* monoclinic Zr<sub>5</sub>Hf<sub>3</sub>C<sub>4</sub>S<sub>2</sub>O<sub>2</sub> (Pm): r2SCAN meta-GGA (remark: doubtful: it includes the strain energy of another functional's geometry) ΔH<sub>f</sub> -1.7 eV/atom
* tetragonal Ga<sub>4</sub>Au<sub>3</sub>NiCa<sub>2</sub> (P-4m2): r2SCAN meta-GGA ΔH<sub>f</sub> -0.6 eV/atom
* monoclinic K<sub>2</sub>N<sub>2</sub>Cl (C2/m): PET-OMAD-S (machine-learned potential) ΔH<sub>f</sub> -0.9 eV/atom
* monoclinic In<sub>2</sub>Au<sub>6</sub>Co (C2/m): GGA-PBEsol ΔH<sub>f</sub> 0.0 eV/atom
* MgGe2I6 (C2/m): MS-PBEl (remark: doubtful: it includes the strain energy of another functional's geometry) ΔH<sub>f</sub> -0.6 eV/atom
* monoclinic Pd<sub>7</sub>Ti<sub>2</sub> (C2/m): MACE-MPA-0 (machine-learned potential) ΔH<sub>f</sub> -0.3 eV/atom
* Bi2S2Se (R3m): HSE06+D3(BJ) ΔH<sub>f</sub> -0.5 eV/atom
* rhombohedral SbCr<sub>2</sub>AlO<sub>6</sub> (R3): GGA-PBEsol ΔH<sub>f</sub> -1.9 eV/atom